Q: What does rev-vdW-DF2 give for the reaction hfac* + HCOOH* → Hhfac* + HCOO* on Rh(211) (Hhfac: hexafluoroacetylacetone (enol), hfac: hexafluoroacetylacetonate)?
A: The O-H distance in the transition state (breaking bond) is 1.59 Å, the O-H distance in the transition state (forming bond) is 1.02 Å, the magnitude of the transition state's imaginary frequency (rigid slab) is 26 cm-1, the net Bader charge on the adsorbate in the transition state is -1.13 e and the zero-point correction to the forward barrier is 0.01 eV.

Task: estimate the rev-vdW-DF2 result for the reaction H2O* + O* → 2 OH* on Ru(0001) precovered with 9.8 CO per nm² (cell cross-section 1.02 nm^2).
Answer: O-H distance in the transition state (breaking bond) 1.42 Å, H-O distance in the transition state (forming bond) 1.09 Å, magnitude of the transition state's imaginary frequency (rigid slab) 196 cm-1, net Bader charge on the adsorbate in the transition state -0.82 e and zero-point correction to the forward barrier -0.10 eV

Q: What does rev-vdW-DF2 give for the reaction acac* + CH3OH* → Hacac* + CH3O* on Mo(321) (Hacac: acetylacetone (enol), acac: acetylacetonate)?
A: The O-H distance in the transition state (breaking bond) is 1.20 Å, the O-H distance in the transition state (forming bond) is 1.28 Å, the magnitude of the transition state's imaginary frequency (rigid slab) is 1007 cm-1, the net Bader charge on the adsorbate in the transition state is -1.80 e and the zero-point correction to the forward barrier is -0.09 eV.

Task: estimate the rev-vdW-DF2 result for the dissociation of adsorbed CH2OH into adsorbed HCHO and H on Ni(111).
Answer: O-H distance in the transition state (breaking bond) 1.39 Å, magnitude of the transition state's imaginary frequency (rigid slab) 1187 cm-1, net Bader charge on the adsorbate in the transition state -0.39 e and zero-point correction to the forward barrier -0.23 eV